First-principles data

Compound; System; Theory; Nearest-neighbor distance averaged over all atoms [Å]; Thickness excluding van der Waals radii [Å]; Lattice parameter a [Å]; Unit cell dimension b [Å]; Average distance from the Ta site to its 8 nearest neighbors [Å]
TaS₂; 2D sheet; PBEsol; 2.458; 3.066; 3.330; 5.762; 2.676